First-principles data

| Formula | Symmetry | Case | Method | Result |
|---|---|---|---|---|
| Co3NiAs3S5 | R3 | neutral S vacancy (site 2 of 3), 24-atom cell | HSE06 | density of states N(E) averaged over approximately EF ± 0.4 eV 0.345 states/eV per atom |
| W4Mo4Cr | Fmmm | (010) surface, 18.7 Å film | PBEsol | density of states N(E) averaged over approximately EF ± 0.2 eV 0.687 states/eV per atom |